DFT results

Q: What does LAK on r²SCAN geometries give for an O atom (bonded to 2 In and 2 Zn; 3.94 Å from the defect) at interstitial H (charge +1; as a hydroxyl; nearest metals Ga at 2.4 Å, Zn at 2.4 Å, Zn at 2.6 Å, Zn at 2.9 Å and Zn at 3.2 Å) in amorphous InGaZnO4 (cooled at 270 K/ps) (remark: such values missed their lab check; a learned potential made the glass)?
A: The ¹⁷O quadrupolar coupling constant C_Q is 3.03 MHz.

Task: estimate the LDA result for wurtzite AlN co-doped with In (4.17% of cation sites) and Lu (4.17% of cation sites) (zero pressure, one Al$_{44}$In$_{2}$Lu$_{2}$N$_{48}$ SQS) (remark: not checked against measurements).
Answer: a-axis length 3.130 Å and unit-cell edge c 4.992 Å

Q: What does LDA give for wurtzite AlN with Ca on 4.17% of the cation sites and Ti on 4.17% of the cation sites (stress-free, one quasi-random Al44Ca2Ti2N48 cell, single domain) (remark: not checked against measurements)?
A: The elastic modulus C11 is 362 GPa, the elastic modulus C12 is 145 GPa, the elastic modulus C13 is 120 GPa, the elastic modulus C33 is 321 GPa and the elastic modulus C44 is 106 GPa.

Q: What does r2SCAN give for monoclinic (P21/c) HfO2 with Er on 6.25% of the cation sites and compensating vacancies on 1.56% of the O sites (clamped to the polar phase's (111) plane at -2% biaxial strain, in its own lowest orientation, one quasi-random Hf30Er2O63 cell) (remark: not checked against measurements; the monoclinic phase is strongly distorted)?
A: The average clamped static dielectric constant is 20.9, the strain-clamped static permittivity along the film normal, long axis at ~55° and twofold axis at ~55° to the normal, normal within its acute angle is 21.2, the average high-frequency dielectric constant ε$_{∞}$ is 4.50, the lowest principal static dielectric constant at constant strain is 16.0, the middle principal static relative permittivity at fixed strain is 20.3 and the maximum principal static dielectric constant, strain-clamped is 26.3.